| Crystal | Symmetry | System | Theory | Result |
|---|---|---|---|---|
| Ti4CoCu8Al3 | P4/mmm | at 12 gigapascals | DFT-r2SCAN | lattice parameter a 2.817 Å; unit-cell parameter c 25.08 Å; density ρ 7.007 g/cm³; mean nearest-neighbour distance 2.491 Å; distance from cobalt to the closest atom in its first coordination shell 2.393 Å; distance from cobalt to the furthest atom in its first coordination sphere 2.393 Å |
| Cd6SSe4Te | Cm | at 4.5 gigapascals | DFT-r2SCAN | lattice parameter a 20.66 Å; cell length b 3.954 Å; unit-cell parameter c 6.902 Å; density ρ 7.182 g/cm³; mean nearest-neighbour distance 2.758 Å; ⟨dNN⟩ (Cd site, 6-fold coordination) 2.811 Å |
| Ag10Te4SeS | C2 | at 6 GPa | DFT-r2SCAN | lattice parameter a 4.368 Å; cell length b 13.06 Å; unit-cell parameter c 12.56 Å; density ρ 7.891 g/cm³; mean nearest-neighbour distance 2.604 Å; distance from tellurium to the closest atom in its first coordination shell 2.693 Å |
| Pd3SeS5 | R3 | -2% biaxial strain in the (0001) plane | r2SCAN+D3(BJ) | lattice parameter a 6.085 Å; unit-cell parameter c 15.07 Å; density ρ 5.759 g/cm³; mean nearest-neighbour distance 2.390 Å; distance from selenium to the closest atom in its first coordination shell 2.480 Å; distance from selenium to the furthest atom in its first coordination sphere 2.480 Å |
| Zn3InAlSe6 | R3 | +1.5% biaxial strain in the (0001) plane | DFT-HSE06 | lattice parameter a 7.080 Å; unit-cell parameter c 19.53 Å; density ρ 4.771 g/cm³; mean nearest-neighbour distance 2.439 Å; distance from zinc to the closest atom in its first coordination shell 2.406 Å; distance from zinc to the furthest atom in its first coordination sphere 2.565 Å |
| Cd2Zn2SeTe3 | Fmm2 | ordered, space group C2 | DFT-HSE06 | lattice parameter a 8.827 Å; cell length b 8.777 Å; unit-cell parameter c 12.57 Å; density ρ 5.576 g/cm³; mean nearest-neighbour distance 2.613 Å |
| LiCuAg3Zn4 | Imm2 | (010) in-plane biaxial strain of +1% | DFT-r2SCAN | lattice parameter a 3.997 Å; cell length b 8.063 Å; unit-cell parameter c 8.298 Å; density ρ 8.141 g/cm³; mean nearest-neighbour distance 2.615 Å; distance from lithium to the closest atom in its first coordination shell 2.613 Å |
| FeCoNi14 | Amm2 | - | DFT-r2SCAN | lattice parameter a 8.074 Å; cell length b 4.925 Å; unit-cell parameter c 8.553 Å; density ρ 9.143 g/cm³; mean nearest-neighbour distance 2.455 Å |
| Ti5Mg2 | C2/m | - | DFT-r2SCAN | lattice parameter a 9.583 Å; cell length b 4.091 Å; unit-cell parameter c 6.544 Å; density ρ 3.768 g/cm³; mean nearest-neighbour distance 2.877 Å; lattice angle β of the conventional cell 98.41 ° |
| C4Si | R3m | +1.2% uniaxial strain parallel to [0001] | DFT-r2SCAN | lattice parameter a 2.766 Å; unit-cell parameter c 34.66 Å; density ρ 3.304 g/cm³; mean nearest-neighbour distance 1.617 Å; distance from silicon to the closest atom in its first coordination shell 1.764 Å; distance from silicon to the furthest atom in its first coordination sphere 1.917 Å |
| NpGe3 | P4/mmm | - | DFT-PBEsol | lattice parameter a 4.168 Å; unit-cell parameter c 4.124 Å; density ρ 10.55 g/cm³; mean nearest-neighbour distance 2.932 Å |
| MgTi2TaO6 | R3 | (0001) in-plane biaxial strain of +0.8% | DFT-r2SCAN | lattice parameter a 5.203 Å; unit-cell parameter c 13.71 Å; density ρ 6.155 g/cm³; mean nearest-neighbour distance 2.015 Å; distance from oxygen to the closest atom in its first coordination shell 1.976 Å; distance from oxygen to the furthest atom in its first coordination sphere 2.151 Å |